{"formula": "tetragonal BAlN2", "sg": "P-4m2", "case": "Si_Al, biaxially strained by -1% in the ordered crystal's own (001) plane, 1 out of 8", "xc": "PBEsol", "lattice parameter along the a axis [angstrom]": 2.769, "unit-cell parameter c [angstrom]": 4.119, "doped-site bond distance d_avg, averaged over the 4 nearest neighbours [angstrom]": 1.748, "ΔV_atom/V_atom [%]": -0.801}
{"formula": "trigonal WMoSeTe3", "sg": "P3m1", "case": "I_Te (site 2 of 3), on 1 of 12 sublattice sites", "xc": "rev-vdW-DF2", "lattice parameter along the a axis [angstrom]": 3.474, "unit-cell parameter c [angstrom]": 13.78, "doped-site bond distance d_avg, averaged over the 3 nearest neighbours [angstrom]": 2.766, "ΔV_atom/V_atom [%]": -0.355}
{"formula": "PbGeCSi", "sg": "P3m1", "xc": "PBEsol", "lattice parameter along the a axis [angstrom]": 3.795, "unit-cell parameter c [angstrom]": 6.306, "ρ [g/cm^3]": 6.754, "avg. NN distance rNN [angstrom]": 2.122, "closest atom–atom distance [angstrom]": 1.893}
{"formula": "alpha-cristobalite-like CO2", "sg": "P41212", "xc": "PBE", "lattice parameter along the a axis [angstrom]": 4.076, "unit-cell parameter c [angstrom]": 5.645}
{"formula": "trigonal MnVCS", "sg": "P3m1", "xc": "PBEsol", "lattice parameter along the a axis [angstrom]": 2.919, "unit-cell parameter c [angstrom]": 11.29}
{"formula": "tetragonal Li2Fe2PAs", "sg": "P4mm", "xc": "PBEsol", "lattice parameter along the a axis [angstrom]": 3.693, "unit-cell parameter c [angstrom]": 5.945}
{"formula": "MgScAlO4", "sg": "R3m", "xc": "PBEsol", "lattice parameter along the a axis [angstrom]": 3.242, "unit-cell parameter c [angstrom]": 24.84, "ρ [g/cm^3]": 3.531, "avg. NN distance rNN [angstrom]": 1.929, "closest atom–atom distance [angstrom]": 1.853}
{"formula": "Cd2Mn3O8", "sg": "P63mc", "case": "F substituting for O (next to 3 Mn), 1 in 16", "xc": "PBE", "lattice parameter along the a axis [angstrom]": 6.050, "unit-cell parameter c [angstrom]": 10.14, "doped-site bond distance d_avg, averaged over the 3 nearest neighbours [angstrom]": 2.139, "ΔV_atom/V_atom [%]": 1.375}
{"formula": "trigonal InBN2", "sg": "P3m1", "xc": "PBE", "lattice parameter along the a axis [angstrom]": 3.082, "unit-cell parameter c [angstrom]": 5.221, "ρ [g/cm^3]": 5.941, "avg. NN distance rNN [angstrom]": 1.714, "average nearest-neighbor distance around B (CN = 4) [angstrom]": 1.759}
{"formula": "monoclinic SnSi2Ge3", "sg": "Cm", "case": "Al_Si (site 2 of 3), on 1 of 12 sublattice sites", "xc": "PBE", "lattice parameter along the a axis [angstrom]": 7.093, "unit cell dimension b [angstrom]": 12.34, "unit-cell parameter c [angstrom]": 7.099, "doped-site bond distance d_avg, averaged over the 4 nearest neighbours [angstrom]": 2.514, "ΔV_atom/V_atom [%]": 0.077}
{"formula": "HfTa2Nb2C5", "sg": "Cm", "xc": "r²SCAN", "lattice parameter along the a axis [angstrom]": 5.520, "unit cell dimension b [angstrom]": 3.187, "unit-cell parameter c [angstrom]": 13.11}
{"formula": "alpha-Si3N4", "sg": "P31c", "case": "B substituting for Si (site 2 of 2), 1 in 12", "xc": "LDA", "lattice parameter along the a axis [angstrom]": 7.676, "unit-cell parameter c [angstrom]": 5.528, "doped-site bond distance d_avg, averaged over the 4 nearest neighbours [angstrom]": 1.590, "ΔV_atom/V_atom [%]": -2.780}
{"formula": "trigonal LiNbO3", "xc": "PBE", "lattice parameter along the a axis [angstrom]": 5.189, "unit-cell parameter c [angstrom]": 14.01, "measured": "a = 5.148, c = 13.863 Å (trigonal, 298 K)"}
{"formula": "Hf3ZrO8", "sg": "Pmm2", "case": "V substituting for Hf (site 2 of 2), 1 in 6", "xc": "PBE", "lattice parameter along the a axis [angstrom]": 3.539, "unit cell dimension b [angstrom]": 7.245, "unit-cell parameter c [angstrom]": 5.265, "doped-site bond distance d_avg, averaged over the 4 nearest neighbours [angstrom]": 1.852, "ΔV_atom/V_atom [%]": -0.495}
{"formula": "Mg3CdO4", "sg": "C2/m", "xc": "PBE", "lattice parameter along the a axis [angstrom]": 10.34, "unit cell dimension b [angstrom]": 3.097, "unit-cell parameter c [angstrom]": 5.420, "ρ [g/cm^3]": 4.846, "avg. NN distance rNN [angstrom]": 2.133, "lattice parameter β (conventional cell) [°]": 100.1}
{"formula": "GeSi3", "sg": "Pmma", "xc": "r²SCAN", "lattice parameter along the a axis [angstrom]": 3.884, "unit cell dimension b [angstrom]": 3.884, "unit-cell parameter c [angstrom]": 10.97, "ρ [g/cm^3]": 3.148, "avg. NN distance rNN [angstrom]": 2.368, "minimum interatomic distance excluding H atoms [angstrom]": 2.357}
{"formula": "alpha-CuInSe2", "case": "Si_In, with 25% silicon", "xc": "PBEsol", "lattice parameter along the a axis [angstrom]": 5.718, "unit-cell parameter c [angstrom]": 11.47, "doped-site bond distance d_avg, averaged over the 4 nearest neighbours [angstrom]": 2.454, "ΔV_atom/V_atom [%]": -2.282}
{"formula": "monoclinic Ga2Al3Sb5", "sg": "C2", "case": "Si_Ga, on 1 of 6 sublattice sites", "xc": "r²SCAN", "lattice parameter along the a axis [angstrom]": 13.79, "unit cell dimension b [angstrom]": 6.178, "unit-cell parameter c [angstrom]": 9.754, "doped-site bond distance d_avg, averaged over the 4 nearest neighbours [angstrom]": 2.642, "ΔV_atom/V_atom [%]": 0.617}
{"formula": "tetragonal Nb4CN2", "sg": "I-4m2", "case": "P_N (site 2 of 2), on 1 of 10 sublattice sites", "xc": "PBEsol", "lattice parameter along the a axis [angstrom]": 4.424, "unit-cell parameter c [angstrom]": 8.740, "doped-site bond distance d_avg, averaged over the 6 nearest neighbours [angstrom]": 2.365, "ΔV_atom/V_atom [%]": 2.608}
{"formula": "orthorhombic CoP", "xc": "PBEsol", "lattice parameter along the a axis [angstrom]": 4.999, "unit cell dimension b [angstrom]": 3.235, "unit-cell parameter c [angstrom]": 5.465, "ρ [g/cm^3]": 6.756, "avg. NN distance rNN [angstrom]": 2.177, "closest atom–atom distance [angstrom]": 2.177, "measured": "a = 5.6 Å (oP8, on the paper's own axes), density 6.24 g/cm³ (MnP type)"}
{"formula": "M-type LuTaO4", "case": "Nb_Ta, on 1 of 4 sublattice sites", "xc": "PBEsol", "lattice parameter along the a axis [angstrom]": 6.893, "unit cell dimension b [angstrom]": 10.79, "unit-cell parameter c [angstrom]": 5.019, "doped-site bond distance d_avg, averaged over the 4 nearest neighbours [angstrom]": 1.898, "ΔV_atom/V_atom [%]": -0.070}
{"formula": "orthorhombic TiMo2ReS8", "sg": "Pmm2", "xc": "PBE+D3(BJ)", "lattice parameter along the a axis [angstrom]": 3.187, "unit cell dimension b [angstrom]": 11.66, "unit-cell parameter c [angstrom]": 5.523}
{"formula": "bcc Fe", "sg": "Im-3m", "xc": "PBE", "lattice parameter along the a axis [angstrom]": 2.830, "ρ [g/cm^3]": 8.182, "avg. NN distance rNN [angstrom]": 2.451, "average nearest-neighbor distance around Fe (CN = 8) [angstrom]": 2.451, "measured": "a = 2.87 Å (298 K), density 7.86 g/cm³ (bc cubic, 293 K)"}
{"formula": "rhombohedral LaYAl2O6", "sg": "R32", "case": "Hf_La, on 1 of 4 sublattice sites", "xc": "PBE", "lattice parameter along the a axis [angstrom]": 5.333, "unit-cell parameter c [angstrom]": 12.94, "doped-site bond distance d_avg, averaged over the 3 nearest neighbours [angstrom]": 2.170, "ΔV_atom/V_atom [%]": -1.544}